Calculated properties

Q: What does DFT-r2SCAN give for LaPd4Cu [P-6m2]?
A: The bulk modulus K is 135 GPa.

Task: estimate the DFT-r2SCAN result for tetragonal VSn2 [I4/mcm].
Answer: Drude plasma energy ħΩ_p 3.15 eV, RMS Fermi velocity 5.11 ×10⁵ m/s and ρ0λ product 27.7 ×10⁻¹⁶ Ω m²

Task: estimate the DFT-r2SCAN result for KAg2AsBr6 [R3].
Answer: r2SCAN gap without SOC 2.20 eV

Q: What does DFT-r2SCAN give for CdGaAsS [R3m]?
A: The E(VB) − E(VB−1) is 0.00 eV.

Task: estimate the DFT-r2SCAN result for tetragonal Cs3HfF8 [I-42m].
Answer: average volume per atom 20.0 A^3/atom

Task: estimate the DFT-r2SCAN result for monoclinic Sr2Pd6BiSb [C2/m].
Answer: number of electrons in occupied 5s states per Sb atom 1.5, EF-referenced center of mass of the occupied Sb 5s partial DOS -10.32 eV, number of electrons in occupied 5p states per Sb atom 3.7 and EF-referenced center of mass of the occupied Sb 5p partial DOS -3.57 eV

Task: estimate the DFT-r2SCAN result for rhombohedral Y3Rh7Pd2 [R-3m].
Answer: L* value 84, a* coordinate in CIELAB color space 0.00, b* value 4 and chroma C* 4

Q: What does DFT-r2SCAN give for monoclinic Mn3CoB4 [Pm]?
A: The Co magnetic moment is 0.57 μ_B.

Q: What does DFT-r2SCAN give for TiAuB [Cmcm]?
A: The modulus of elasticity in shear is 114 GPa, the Young's modulus E is 288 GPa, the Poisson's ratio σ is 0.26, the D_calc is 11.2 g/cm³, the B is 198 GPa and the AU is 0.91.

Q: What does DFT-r2SCAN give for trigonal Hf6ON2 [P-31m]?
A: The calculated band gap is 0.00 eV.

Q: What does DFT-r2SCAN give for monoclinic Ca2Pd3Ge2 [C2/m]?
A: The bandwidth of hyperbolic dispersion is 0.27 eV and the interband ε2 averaged over 800–2500 nm is 35.

Task: estimate the DFT-r2SCAN result for tetragonal CaYAg2 [P4/mmm].
Answer: electronic density of states at the Fermi level N(EF) 0.68 per eV per atom

Q: What does r2SCAN+SOC give for K6BaBr8 [Fm-3m]?
A: The spin splitting of the valence band is 0.00 meV, the spin-splitting coefficient αVB is 0.00 eV Å, the spin-splitting energy ΔE (CB) is 0.00 meV and the conduction-band spin-splitting coefficient α is 0.00 eV Å.

Task: estimate the r2SCAN shifted to the HSE06 gap result for monoclinic Tm(SO4)(OH) [P21/c].
Answer: n∞ 1.70, ion-clamped dielectric constant 2.89, refractive index at 589 nm 1.71, birefringence Δn at long wavelengths 0.011, birefringence at a wavelength of 589 nm 0.012 and Abbe no. 77

Q: What does DFT-r2SCAN give for Mg8Bi [I4/mmm]?
A: The Vzz at the Bi nucleus is -14.4 ×10²¹ V/m², the asymmetry parameter of the electric field gradient at Bi is 0.00, the magnitude of the Bi quadrupole coupling constant is 147 MHz and the highest-frequency Bi NQR line is 24.5 MHz.

Task: estimate the DFT-r2SCAN result for rhombohedral Fe3Co5 [R-3m].
Answer: formation energy per atom -0.15 eV per atom